With HSE06, we obtain for LiNbIrGa (F-43m) a calculated lowest direct bandgap of 1.761 eV and a harmonic average of the effective mass of holes over crystal directions of 0.276 mₑ. With MS2, we obtain for TiVO4 (Pmc21) a magnetization M of 0.17 Bohr magnetons per atom. With PET-OMAD-S+D3(BJ) (machine-learned potential), we obtain for TeSe3O8 (Pm) (+1% uniaxial strain along [010]) an E_strain of 0.535 meV/atom and a σ (uniaxial, tension positive) of 1.231 GPa. Calculations on Hf6CrSn2 (P-62m) (+1.2% biaxial strain in the (10-10) plane) with PBEsol yield a volume per atom of 20.5 Å3/atom. With r2SCAN, we obtain for EuZnBi (P63/mmc) a magnetization M of 2.41 Bohr magnetons per atom. With PET-OMat-S (machine-learned potential), we obtain for Cu2ZnSnSeTe3 (Ama2) a volume per atom of 28.0 Å3/atom. Calculations on Y2Zr2O7 (Fd-3m) (+3.6% uniaxial strain along [001]) with HSEsol yield a calculated bandgap of 4.32 eV. Calculations on GdSiO (C2/m) with SevenNet-0 (machine-learned potential) yield a ΔH_f of -2.13 eV/atom.